* Mg2SSe in R-3m, (11-20) in-plane biaxial strain of +2.4%: LDA lowest optical phonon at the zone centre (negative if imaginary) 120.1 cm⁻¹
* CdGa2S4 in Fd-3m, same cell size and shape as CdAl2S4: PBEsol lowest optical phonon at the zone centre (negative if imaginary) 67.39 cm⁻¹, mean electronic relative permittivity 7.821, long-wavelength refractive index (mean over directions) 2.797, birefringence (extraordinary less ordinary index) 0.000; vs observed: unstrained CdGa2S4 (I-4): electronic permittivity = 6.2 (along c, 300 K), refractive index = 2.3 (single crystal, at 500 nm, in the basal plane)